Computed values

[DFT-LDA] MoMgPb2O6 (No. 87), -2% isotropic strain within the (001) plane: strain energy per atom = 6.658 meV per atom, average in-plane normal stress (+ tensile, − compressive) = -4.488 GPa